Simulation summary

r2SCAN-D4/SMD//B3LYP-D4 with no outer waters run on aqueous conversion of [Ge(C2H4O2)(OH)4]²⁻ (octahedral, singlet, ligand bound by 2 alcohol O) to [Ge(C2H5O2)(OH)5]²⁻ (octahedral, singlet, ligand bound by 1 alcohol O, protonated at alcohol O), balanced by liquid water; ligand, in any protonation state: ethylene glycol (remark: not checked against measurements) finished: standard Gibbs energy change (ΔG°, 25 °C) = 21.8 kJ/mol
ωB97M-V/SMD//B3LYP-D4 with no outer waters run on the aqueous conversion of [TeO2F2]²⁻ (seesaw, singlet) to [TeOF2(OH)2]²⁻ (square pyramidal, singlet), balanced by liquid water (remark: not checked against measurements) finished: standard Gibbs energy change (ΔG°, 25 °C) = 23.9 kJ/mol
r2SCAN-D4/SMD//B3LYP-D4 with no outer waters run on aqueous conversion of [Ce(CH3O3S)(H2O)8]²⁺ (tricapped trigonal prismatic, doublet, ligand bound by 1 sulfuryl O) to [Ce(CH3O3S)(H2O)7]²⁺ (tricapped trigonal prismatic, doublet, ligand bound by 2 sulfuryl O), balanced by liquid water; ligand, in any protonation state: methanesulfonate (remark: not checked against measurements; Ce's f orbital was held fixed, which can move it by several kJ/mol) finished: standard Gibbs energy change (ΔG°, 25 °C) = -0.6 kJ/mol
ωB97M-V/SMD//B3LYP-D4 with 12 explicit outer waters and a learned potential's vibrations run on aqueous conversion of [Hf(HPO4)(OH)(H2O)4]⁺ (pentagonal bipyramidal, singlet, ligand bound by 2 phosphoryl O, protonated at phosphoryl O) to [Hf(H2PO4)(OH)2(H2O)5]⁺ (dodecahedral, singlet, ligand bound by 1 phosphoryl O, protonated at phosphoryl O ×2), balanced by liquid water; ligand, in any protonation state: phosphate (remark: not checked against measurements; unsure by about 10 kJ/mol) finished: standard Gibbs energy change (ΔG°, 25 °C) = 43.0 kJ/mol
ωB97M-V/SMD//B3LYP-D4 with no outer waters run on aqueous conversion of [TaO(C2H4NO2)(OH)4]²⁻ (distorted octahedral, singlet, ligand bound by 1 amine N) to [TaO(C2H4NO2)(OH)4]²⁻ (octahedral, singlet, ligand bound by 1 carboxyl O), ligand, in any protonation state: glycinate (remark: not checked against measurements) finished: standard Gibbs energy change (ΔG°, 25 °C) = -5.5 kJ/mol
r2SCAN-D4/SMD//B3LYP-D4 with no outer waters run on aqueous conversion of [CrO3(C2H4O2)] (tetrahedral, singlet, ligand bound by 1 carboxyl O, protonated at carboxyl O) to [CrO2(C2H3O2)(OH)] (trigonal bipyramidal, singlet, ligand bound by 2 carboxyl O), balanced by liquid water; ligand, in any protonation state: acetate (remark: not checked against measurements) finished: standard Gibbs energy change (ΔG°, 25 °C) = 1.0 kJ/mol
ωB97M-V/SMD//B3LYP-D4 with 12 explicit outer waters and a learned potential's vibrations run on aqueous conversion of [Sn(C2H7NO)(OH)(H2O)]⁺ (seesaw, singlet, ligand bound by 1 alcohol OH and 1 amine N, protonated at coordinated alcohol O) to [Sn(C2H6NO)(H2O)2]⁺ (seesaw, singlet, ligand bound by 1 alcohol O and 1 amine N), balanced by liquid water; ligand, in any protonation state: ethanolamine (remark: not checked against measurements; unsure by about 10 kJ/mol) finished: standard Gibbs energy change (ΔG°, 25 °C) = 14.0 kJ/mol
ωB97M-V/SMD//B3LYP-D4 with no outer waters run on the aqueous conversion of [Hf(C7H4O3)(H2O)6]²⁺ (square antiprismatic, singlet, ligand bound by 1 carboxyl O and 1 phenolic O) to [Hf(C7H5O3)(OH)(H2O)5]²⁺ (dodecahedral, singlet, ligand bound by 2 carboxyl O, protonated at phenolic O), balanced by liquid water; ligand, in any protonation state: salicylate (remark: not checked against measurements) finished: standard Gibbs energy change (ΔG°, 25 °C) = 0.1 kJ/mol